First-principles data

compound	space group	case	theory	remark	result
corundum (alumina)	-	C substituting for Al, N↑ − N↓ equivalent to 1 μB at q = +2 and 0 μB at q = +1	HSE06	-	ε(2+/1+) − Ev 0.62 eV; Ec − ε(2+/1+) 7.49 eV
monoclinic HfO2	P21/c	Si on Hf's site next to W on Hf's site, net spin 2 μB at charge -2 and 1 μB at charge -3, in a metastable form at charge -2	HISS	the pair isn't bound at some charges; this method missed its lab check	ε(2−/3−) − Ev 6.14 eV; Ec − ε(2−/3−) 0.44 eV
an extra Ag atom in amorphous HfSiO4	-	mean over cells' lowest sites	r2SCAN+rVV10 on r2SCAN geometries	not checked against measurements; a learned potential made the glass	ε(2+/1+) − Ev 0.10 eV; ε(1+/1−) − Ev 3.50 eV
zinc blende ZnS	-	Ge substituting for S	r2SCAN with HSE06 band edges	may be too deep; the host's gap may be too narrow	ε(1+/0) − Ev 1.21 eV; Ec − ε(1+/0) 2.17 eV
alpha-quartz germanium dioxide	-	F–Y complex (F_O–Y_Ge), minimum-energy configuration at every charge state	HSE06	not checked against measurements	ε(0/2−) − Ev 5.12 eV; dε(0/-2)/dP, referenced to the VBM 11 meV/GPa; shift per unit pressure of the (0/-2) trap depth measured from the conduction band edge, EC − ET 45 meV/GPa
orthorhombic PbZrO3 (lead zirconate)	Pbam	Ge substituting for Pb, site 4g, CN = 4 (O), d_avg = 2.50 Å	r2SCAN with HSE06 band edges	a charge may not be stable; the host's gap is unsure	ε(0/2−) − Ev 3.73 eV; Ec − ε(0/2−) 0.13 eV
rhombohedral yttrium oxyfluoride	R-3m	Ni substituting for Y	HSE06	less sure for a partly filled d or f shell; the host's gap may be too narrow; this method missed its lab check	ε(0/1−) − Ev 2.01 eV; Ec − ε(0/1−) 4.63 eV; ε(1−/2−) − Ev 4.69 eV; Ec − ε(1−/2−) 1.95 eV
orthorhombic strontium bismuth tantalate	Cmc2_1	Ag substituting for Bi	HSE06	less sure for a partly filled d or f shell; the host's gap is unsure	ε(3+/2+) − Ev 0.93 eV; Ec − ε(3+/2+) 2.83 eV; ε(2+/0) − Ev 0.99 eV; Ec − ε(2+/0) 2.77 eV; ε(0/2−) − Ev 1.41 eV; Ec − ε(0/2−) 2.34 eV
wurtzite AlN	P63mc	Li on Al's site	HSE06	a charge may not be stable; the host's gap may be too narrow	ε(4+/1+) − Ev 0.18 eV; Ec − ε(4+/1+) 5.42 eV
triclinic ordered GeSe0.75S0.25	P-1	Mo substituting for Ge, ordered alloy, Wyckoff position 2i with 1 S and 2 Se neighbors at an average distance of 2.53 Å	r2SCAN+rVV10 with HSE06 band edges	less sure for a partly filled d or f shell; a charge may not be stable	ε(1−/2−) − Ev 1.18 eV; Ec − ε(1−/2−) 0.27 eV
4H-silicon carbide	-	C–Ga complex (C_Si–Ga_Si), minimum-energy configuration at every charge state	HSE06	its two charges lie on unlike sites or axes; not checked against measurements	ε(0/1−) − Ev 0.52 eV; dε(0/-1)/dP, referenced to the VBM 0 meV/GPa; shift per unit pressure of the (0/-1) trap depth measured from the conduction band edge, EC − ET 2 meV/GPa
β-silicon nitride	-	B–vacancy complex (B_Si–Vac_N), N site, CN = 3 (Si), d_avg = 1.73 Å, M = 1 μB (q = -1), 0 μB (q = -2)	HSE06	one charge is never the lowest (negative U); the pair isn't bound at some charges	ε(1−/2−) − Ev 4.51 eV; Ec − ε(1−/2−) 1.26 eV
c-boron nitride	-	Ti substituting for B, N↑ − N↓ equivalent to 1 μB at q = 0 and 2 μB at q = -1	DD-r2SCAN	-	ε(0/1−) − Ev 5.74 eV; Ec − ε(0/1−) 0.94 eV
cubic diamond (carbon)	-	Be–vacancy pair (Be_C–Vac_C), minimum-energy configuration at every charge state	HSEsol	-	ε(1−/2−) − Ev 2.76 eV; dε(-1/-2)/dP, referenced to the VBM 6 meV/GPa; shift per unit pressure of the (-1/-2) trap depth measured from the conduction band edge, EC − ET -1 meV/GPa
cubic scandium oxide	Ia-3	As substituting for O	HSE06	an unsure finite-size correction; the carriers may be the host's own; a charge may not be stable; the host's gap may be too narrow; not checked against measurements	ε(7+/5+) − Ev 0.48 eV; Ec − ε(7+/5+) 5.23 eV
cubic ordered Mg0.25Zn0.75Se	P-43m	C substituting for Mg, alloy with an ordered atomic arrangement	G0W0@r2SCAN + r2SCAN relaxation energies	a charge may not be stable; the host's gap may be too narrow; not converged with the cell's size; not checked against measurements	ε(1+/0) − Ev 1.47 eV; ε(0/1−) − Ev 1.72 eV; ε(1−/2−) − Ev 2.62 eV
cubic Y2O3	Ia-3	vacancy of Y, on the Y site with 6 O neighbours at a mean 2.28 Å, net spin 1 μB at charge 0 and 0 μB at charge -1	DD-r2SCAN	one charge is never the lowest (negative U)	ε(0/1−) − Ev 2.71 eV; Ec − ε(0/1−) 4.10 eV
luzonite Ga3AlAs4	P-43m	interstitial N, an ordered alloy	r2SCAN with HSE06 band edges	a lower state may be missing; a charge may not be stable	ε(1+/0) − Ev 0.07 eV; Ec − ε(1+/0) 1.60 eV
cubic ordered Mg0.75Cd0.25Te	P-43m	Ti substituting for Cd, alloy with an ordered atomic arrangement	G0W0@r2SCAN + r2SCAN+rVV10 relaxation energies	spin-orbit coupling matters here, and is left out; less sure for a partly filled d or f shell; the host's gap may be too narrow; not converged with the cell's size; not checked against measurements	ε(2+/1+) − Ev 0.85 eV
cubic SrTiO3	Pm-3m	K on Ti's site	DD-RSH-CAM	-	ε(1−/3−) − Ev 1.91 eV; Ec − ε(1−/3−) 2.36 eV
tetragonal BaTiO3	P4mm	Rh on Ba's site	HSE06	the perfect host is probably unstable at 0 K; less sure for a partly filled d or f shell; a charge may not be stable; the host's gap is unsure	ε(3+/2+) − Ev 0.29 eV; Ec − ε(3+/2+) 3.06 eV
substrate-free 1L-MoSi2N4 with one adsorbed N atom	-	-	r2SCAN+rVV10	such values missed their lab check	ε(1+/0) − Ev -0.18 eV; Ec − ε(1+/0) 2.09 eV; ε(+1/0) vs. vacuum -5.66 eV; ε(0/1−) − Ev 0.85 eV; Ec − ε(0/1−) 1.06 eV; ε(0/-1) vs. vacuum -4.63 eV
monoclinic InGaZnO4 (IGZO)	P2/m	Ga–O complex (Ga_Zn–O_i), ordered-cation model, N↑ − N↓ equivalent to 0 μB at q = +1 and 1 μB at q = 0, q = +1 not in its lowest-energy configuration but a metastable one	HSE06	one charge is never the lowest (negative U); the pair isn't bound at some charges	ε(1+/0) − Ev 2.18 eV; Ec − ε(1+/0) 0.84 eV
wurtzite gallium nitride	-	B–Ca complex (B_Ga–Ca_Ga), minimum-energy configuration at every charge state	HSE06	not checked against measurements	ε(0/1−) − Ev 1.10 eV; dε(0/-1)/dP, referenced to the VBM -18 meV/GPa; shift per unit pressure of the (0/-1) trap depth measured from the conduction band edge, EC − ET 56 meV/GPa
cubic ordered Ga0.75Al0.25P	P-43m	Nb substituting for Al, alloy with an ordered atomic arrangement	r2SCAN with HSE06 band edges	less sure for a partly filled d or f shell; a charge may not be stable	ε(2+/1+) − Ev 0.24 eV; Ec − ε(2+/1+) 2.05 eV; ε(0/1−) − Ev 2.21 eV; Ec − ε(0/1−) 0.08 eV
Si2N2O	Cmc21	Al on Si's site next to a vacancy of N, in its lowest form at each charge	r²SCAN	not checked against measurements	ε(0/1−) − Ev 3.47 eV; dε(0/-1)/dP, referenced to the VBM 39 meV/GPa; shift per unit pressure of the (0/-1) trap depth measured from the conduction band edge, EC − ET 27 meV/GPa
orthorhombic ordered Mg0.5Zn0.5O	Pmc2_1	Re substituting for Mg, alloy with an ordered atomic arrangement	HSE06	spin-orbit coupling matters here, and is left out; less sure for a partly filled d or f shell; the host's gap may be too narrow	ε(4+/3+) − Ev 0.69 eV; Ec − ε(4+/3+) 3.18 eV; ε(3+/2+) − Ev 2.05 eV; Ec − ε(3+/2+) 1.82 eV
monoclinic Al7BN8	Cm	interstitial Ti, alloy with an ordered atomic arrangement	DD-RSH-CAM	a lower state may be missing; less sure for a partly filled d or f shell; this method missed its lab check	ε(0/2−) − Ev 4.29 eV; Ec − ε(0/2−) 1.60 eV
interstitial Ga solute atom in hydrogenated amorphous silicon carbonitride SiCN:H (21% H)	-	mean of per-cell minimum-energy sites	r2SCAN+rVV10 on r2SCAN geometries	not checked against measurements; the glass is a bond-switching model; the guest binds to a flaw of the glass in some cells; inside a band	ε(3+/2+) − Ev -0.18 eV; ε(2+/1+) − Ev -0.10 eV
cubic gallium phosphide	-	Cd–Mg complex (Cd_Ga–Mg_Ga), minimum-energy configuration at every charge state	DD-r2SCAN	not checked against measurements	ε(0/1−) − Ev 0.10 eV; dε(0/-1)/dP, referenced to the VBM 2 meV/GPa; shift per unit pressure of the (0/-1) trap depth measured from the conduction band edge, EC − ET -20 meV/GPa
vanadium on Mo's site beside O on Te's site in free-standing monolayer 2H-MoTe2	-	-	r2SCAN+rVV10 + SOC	such values missed their lab check	ε(1−/2−) − Ev 1.66 eV; Ec − ε(1−/2−) -0.63 eV; ε(-1/-2) vs. vacuum -3.28 eV
ordered Hf0.5Zr0.5O2	Pc	Si–vacancy complex (Si_Hf–Vac_O), 2Hf+1Zr-coordinated O site (mean 2.11 Å), net spin polarization 1 μB in the +1 charge state and 0 μB in the 0 charge state, +1 state taken in its metastable configuration	DD-r2SCAN	it has rearranged away from the named sites; one charge is never the lowest (negative U)	ε(1+/0) − Ev 3.20 eV; Ec − ε(1+/0) 3.13 eV